Calculated properties

* AlCdInSe4, isolated sheet: PBE+D3(BJ) hole eff. mass (directional harmonic avg.) 0.593 m_0
* Hg2CdSeTe2 (Imm2): DFT-PBE calculated band gap 0.00 eV